Simulation summary

r2SCAN gives Sr2Cu6P5 (I4/mmm) (remark: metallic, and in good metals electrons carry most of the heat) an electronic thermal conductivity by Wiedemann Franz at 300 K of 20 W/(m K), a bulk over shear modulus of 1.76, a longitudinal sound speed of 5.51 km/s, a transverse sound speed of 3.13 km/s, a mean sound speed of 3.48 km/s, a Debye temperature of 413 K and a minimum lattice thermal conductivity of 1.0 W/(m K).